Q: What does DFT (r2SCAN) give for the Σ5 (210)[001] symmetric tilt grain boundary in fcc Cu (pulled along its normal at 0 K with the lateral lattice held, 30-site bicrystal 3.6 Å across at its narrowest with boundaries 12 Å apart, 520 eV cutoff, strain counted from the clean bicrystal's length) (remark: not fully relaxed)?
A: The max. cavity radius r_max (to nearest nucleus, ε = 21%) is 2.9 Å and the largest lateral slip between neighbouring atoms (at 21% strain) is 1.3 Å.

Q: What does DFT (r2SCAN) give for the Σ = 5 (210) symmetric tilt boundary about [001] in fcc aluminum decorated with substitutional lead (one Pb atom per 0.18 nm² of boundary, pulled along its normal at 0 K with the lateral lattice held, 32-site bicrystal 4.0 Å across at its narrowest with boundaries 15 Å apart, strain counted from the clean bicrystal's length) (remark: not fully relaxed)?
A: The max. cavity radius r_max (to nearest nucleus, ε = 21%) is 3.4 Å and the largest lateral slip between neighbouring atoms (at 21% strain) is 2.7 Å.